First-principles data

| Compound | Symmetry | Case | Method | Remark | Result |
|---|---|---|---|---|---|
| tetragonal Ga<sub>3</sub>NiSr | I4mm | (100) facet, 4.3-Å-thick slab | PBEsol | - | work function Φ 3.4 eV |
| cubic Zn<sub>2</sub>PtCo | Fm-3m | - | PBEsol | doubtful | DOS within ~0.4 eV of E<sub>F</sub> 0.707 states/eV per atom |
| cubic AgAuSb | F-43m | (110) facet, 9.1-Å-thick slab | PBEsol | - | specific surface energy 0.6 J/m² |
| Cs2SiH6 | Fm-3m | (110) surface, 11.8 Å film | LDA | doubtful: it includes the strain energy of another functional's geometry | specific surface energy 0.2 J/m² |
| orthorhombic Sn<sub>2</sub>PtPd<sub>2</sub> | Cmc2<sub>1</sub> | (100) facet, 6.5-Å-thick slab | r2SCAN | - | average nearest-neighbor distance ⟨d<sub>NN</sub>⟩ 2.645 Å; geometric slab thickness excluding atomic radii 4.876 Å; min. internuclear distance 2.601 Å |
| tetragonal InCu<sub>2</sub>Sc<sub>2</sub> | P4/mbm | (100) facet, 14.3-Å-thick slab | BEEF-vdW | - | work function Φ 3.6 eV |
| Ti4H7F | P-43m | - | PBEsol | - | DOS within ~0.4 eV of E<sub>F</sub> 0.533 states/eV per atom; spin polarisation in the vicinity of the Fermi level 19.32 %; highest spin moment of any atom 0.356 Bohr magnetons; energy of mixing ΔE<sub>mix</sub> (reference states: TiH<sub>2</sub> and TiF<sub>2</sub>, both in space group Fm-3m) 89.95 meV atom⁻¹ |
| cubic YK<sub>2</sub>O<sub>6</sub>I | Fm-3m | - | MACE-MPA-0 (machine-learned potential) | - | lowest optical phonon frequency at Γ (imaginary shown as negative) 91.98 cm-1 |